Simulation summary

SrMgAlSn2 (#119), substitutional antimony impurity at the tin site (Sb_Sn), 1-in-10 replacement by MGGAC -> electronic density of states near the Fermi level (within about 0.4 eV) 0.275 states/eV per atom